First-principles data

Calculations on the gas-phase transition state leading from HfI4 + Si(CH3)(OSiH3)3 to Hf(CH3)I3 + SiI(OSiH3)3 (singlet path; second reactant: a molecular model of a methyl; surface modeled: a low-k organosilicate) with ωB97X-D3(BJ) (remark: another of the model's groups binds in the highest saddle, which may lie too low) yield a Hf-O Mayer bond order (additional bond between the two reactants) of 0.35 and a total Hirshfeld charge on the first reactant's atoms of 0.04 e.